formula	symmetry	system	functional	lowest optical phonon frequency at Γ (imaginary shown as negative) [cm⁻¹]
orthorhombic ZnPd4La	#65	-1.5% (100) biaxial strain	HISS	53.09